Simulation summary

- Mn2Rh3Sb (P-3m1), -3% equibiaxial strain in (0001): mBEEF magnetic moment 1.7 μ_B/atom
- As3Al2N3P2 (Cm): r2SCAN electronic DOS in a window of about ±0.2 eV centered on the Fermi energy 0.056 states/eV per atom